Crystal	Space group	System	Functional	Remark	Result
Ti2NiAl (100)	I4/mmm, tetragonal	4.1 Å film	PET-OMat-S (machine-learned potential)	-	surface formation energy 1.65 J/m2
CoSiGe	F-43m, cubic	-	r2SCAN+rVV10	-	density of states N(E) averaged over approximately EF ± 0.4 eV 0.356 states/eV per atom; ΔE_mix vs. Fm-3m CoSi2 and Fm-3m CoGe2 46.44 meV atom⁻¹
FePd3Cu (100)	Cmcm, orthorhombic	7.8 Å film	r2SCAN+rVV10	doubtful	density of states N(E) averaged over approximately EF ± 0.2 eV 0.552 states/eV per atom; spin polarization ratio near the Fermi energy -42.92 %
CaMnOS (100)	Cmc21, orthorhombic	9.4 Å film	HISS	not the ground state	ionization potential 5.17 eV
MgSc4PtCu2 (10-10)	R-3m, rhombohedral	5.4 Å film	HSE06	-	calculated band-gap energy 0.00 eV
Sr4Ca3Au2	C2/m, monoclinic	-	PET-MAD-S 1.6 (machine-learned potential)	without LO-TO splitting	maximum zone-center phonon frequency (no LO-TO splitting) 175 cm⁻¹
MgV2Se4 (010)	C2/m, monoclinic	8.5 Å film	PBEsol	-	⟨dNN⟩ 2.416 Å; slab thickness d between the centres of the outermost atoms 7.472 Å; shortest interatomic contact 2.307 Å
In3AlN4	Amm2, orthorhombic	neutral vacant In site (site 2 of 2), 32-atom cell	HLE17	-	calculated largest eigenvalue gap in the neighborhood of the Fermi level 0.312 eV; calculated electronic gap between occupied and empty levels 0.312 eV
SrPdSb	P63/mmc, hexagonal	-	PBEsol	-	density of states N(E) averaged over approximately EF ± 0.4 eV 0.585 states/eV per atom
gahnite (ZnAl2O4)	-	H-on-O substitution, 1 in 16	PBEsol	-	substitution energy 6.99 eV
BaCoGa4	Pmma	neutral Ga vacancy (7-fold site), 24-atom cell	r²SCAN	-	density of states N(E) averaged over approximately EF ± 0.4 eV 0.524 states/eV per atom
LaB2C	R-3m, rhombohedral	neutral B-on-C antisite defect, 48-atom cell	r2SCAN+SOC	-	density of states N(E) averaged over approximately EF ± 0.4 eV 0.278 states/eV per atom
LiMoS2	P-1, triclinic	Se-on-S substitution (site 3 of 4), 1 in 24	r²SCAN	-	substitution energy 0.56 eV
Zn2SnSiAs4	P1, triclinic	-	r²SCAN	-	calculated band-gap energy 0.00 eV
MnHgTe2	R-3m, rhombohedral	In-on-Hg substitution, 1 in 7	PBEsol	-	unit cell dimension a 3.851 Å; c lattice constant 23.23 Å; avg. dopant–NN distance (6 neighbors) 3.239 Å; relative change in volume per atom 0.682 %
Ti6VMoC4	R3m, rhombohedral	neutral vacant Ti site (site 1 of 2), 24-atom cell	r²SCAN	-	average nearest-neighbor outward relaxation at the defect site 0.042 Å; largest displacement of a host atom 0.112 Å
HfZrRuCo	F-43m, cubic	-	PBEsol	without LO-TO splitting	maximum zone-center phonon frequency (no LO-TO splitting) 206 cm⁻¹
Li2EuGeS4 (100)	I-42m, tetragonal	16.2 Å film	PBEsol	-	conduction band minimum below the vacuum level 4.39 eV
BaRhPd2Ga4	R-3m, rhombohedral	neutral native Ba interstitial, 32-atom cell	r²SCAN	-	density of states N(E) averaged over approximately EF ± 0.4 eV 0.379 states/eV per atom
Au2Cu3	-	(001) film, about 15 Å thick, with Ag for the outermost Au	MS0	-	calculated band-gap energy 0.00 eV
TiCu2Ge	P4/mmm, tetragonal	-	HSE06	-	bulk modulus K 130 GPa
Hf5MoN6	P-62m, hexagonal	-	PBEsol	-	c33 569.4 GPa; c44 122.0 GPa; VRH Poisson's ratio 0.263; aggregate compressional wave velocity VP 6.129 km s⁻¹; transverse wave speed cT in a polycrystalline solid 3.474 km s⁻¹; elastic-constant Debye temperature TD 515.1 K
Ti2NiAs (010)	P21/m, monoclinic	5.4 Å film	MACE-MPA-0 (machine-learned potential)	-	surface formation energy 1.69 J/m2
ε′-FeH	-	-	HISS	doubtful: the run may have ended in a false, metastable or unconverged electronic or spin state	density of states N(E) averaged over approximately EF ± 0.2 eV 0.161 states/eV per atom; spin polarization ratio near the Fermi energy -52.21 %; highest spin magnetic moment among all atomic sites 2.941 μ_B